Computed values

Within HSE06, monoclinic O2 Sn1 [C2/m] (remark: doubtful: two programs disagree under PBEsol) is found to have an average nearest-neighbor distance ⟨d_NN⟩ of 2.035 Å and a unit cell dimension b of 8.814 Å. Within r2SCAN+rVV10, rhombohedral Hf3 Pt1 S7 Te1 [R3m] is found to have a calculated bandgap energy of 0.39 eV. Within optB88-vdW, tetragonal Ga2 Pt3 Zn1 [P4/mmm] is found to have a calculated bandgap energy of 0.00 eV. orthorhombic Mn2 Sn1 Te4 [Cmmm] was studied in PBEsol (remark: not the ground state), where its magnetic moment per atom equals 0.00 μB per atom.